Crystal, Symmetry, System, Method, Remark, Mean electron mass [m_e]
tetragonal CdZnGeSe₄, No. 82, "biaxial ε_∥ = -3%, (001) plane", TPSS, -, 0.14
monoclinic C₇H₆Bi₂, No. 4, -, r2SCAN+D3(BJ), doubtful, 2.42